[r²SCAN] amorphous InGaZnO4 (cooled at 3 K/ps), O atom (bonded to 1 In and 2 Zn; 1.71 Å from the defect) at interstitial H (charge +1; as a hydroxyl; nearest metals Zn at 2.3 Å, Ga at 2.4 Å, Zn at 2.4 Å, In at 2.6 Å and Zn at 2.7 Å) (remark: not checked against measurements; a learned potential made the glass; without the cell's charged background, about 0.2 eV higher per unit of positive charge; with the core hole its sign may differ): initial-state O 1s core-level shift (CLS) from the mean O binding energy in the defect-free film = -0.58 eV, initial-state O 1s core-level shift (CLS) from the same atom's binding energy in the pristine structure = 0.29 eV